Computed values

Formula	Space group	Case	Method	Specific surface energy [J/m2]
YIn(BO3)2	R-3	(01-12) surface	DFT (r2SCAN)	1.1
Al4O7Sr	C2/c, #15	(111) surface	r2SCAN+rVV10	1.4